[HSE06] tetragonal InAlP2 (indium aluminum phosphide) (No. 115), Y-on-In substitution (Y_{In}): distance from the Y atom to its nearest neighbour, P (charge 0) = 2.66 Å, displacement of the Y atom from the lattice site (charge 0) = 0.02 Å